Computed values

We ran r2SCAN meta-GGA on the (100) surface of HgNaRb2F6 in I4/m, #87 (6.1 Å thick layer) and found that its mean nearest-neighbour (NN) spacing is 2.208 Å, its separation of the film's two opposite outermost atomic planes is 5.440 Å and its minimum nearest-neighbour distance is 2.045 Å.
When the (001) surface of Ta2Nb9 in C2/m (12.4 Å film) is calculated with HSEsol (remark: doubtful: it includes the strain energy of another functional's geometry), the specific surface energy is 2.85 J/m².
When NiPdLa2Sb2 in P-6m2, #187 is calculated with DFT (PBEsol), the formation energy from the elements is -1.00 eV per atom.
When FeMnSi2 in P4/mmm, #123 is calculated with PBEsol+DMFT, the long-time d-shell moment in the paramagnet (maximum over sites) is 0.323 μB and the max. instantaneous d moment is 1.781 μB.